DFT results

Crystal & Symmetry & measured & Functional & Birefringence & Refractive index \\
\hline
monoclinic CsCuZnTiS$_{4}$ & P2, #3 & - & HSEsol, of the electrons alone, at long wavelengths & 0.482 & 2.062 \\
orthorhombic LiCd$_{2}$AlTe$_{4}$ & Pmn2$_{1}$, #31 & - & r2SCAN, of the electrons alone, at long wavelengths & 0.039 & 2.524 \\
tetragonal CsLu(O$_{2}$)$_{2}$ & I4$_{1}$/a, #88 & - & r2SCANh, of the electrons alone, at long wavelengths & 0.016 & 1.647 \\
orthorhombic LiBiS$_{2}$ & Pnma, #62 & - & r2SCAN, of the electrons alone, at long wavelengths & 0.568 & 2.592 \\
rhombohedral Te$_{2}$Se & R3m, #160 & - & HSE06+D3, of the electrons alone, at long wavelengths & 1.377 & 4.968 \\
orthorhombic ordered Hf$_{0.5}$Ti$_{0.5}$O$_{2}$ & P2$_{1}$2$_{1}$2$_{1}$, #19 & Hf0.5Ti0.5O2 (orthorhombic, Pbcn): refractive index 2.2 (film, at 550 nm, annealed, XPS Hf:Ti 0.38:0.62) & r2SCAN, of the electrons alone, at long wavelengths & 0.043 & 2.285 \\
rhombohedral Ca$_{3}$Mg$_{2}$O$_{2}$N$_{2}$ & R$\bar{3}$m, #166 & - & HSE06, of the electrons alone, at long wavelengths & 0.008 & 2.019 \\
tetragonal ordered Mg$_{0.75}$Cd$_{0.25}$Te & P$\bar{4}$m2, #115 & - & r2SCAN, of the electrons alone, at long wavelengths & 0.015 & 2.340 \\